{"compound": "MgPd8Cu2", "space_group": "C2/m", "method": "r2SCAN meta-GGA", "electric field gradient Vzz at Mg [×10²¹ V/m²]": 0.10, "EFG asymmetry parameter η at the Mg site": 0.71, "magnitude of the Mg quadrupole coupling constant [MHz]": 0.490, "highest Mg NQR frequency [MHz]": 0.136, "electric field gradient Vzz at Cu [×10²¹ V/m²]": -0.65, "EFG asymmetry parameter η at the Cu site": 0.71}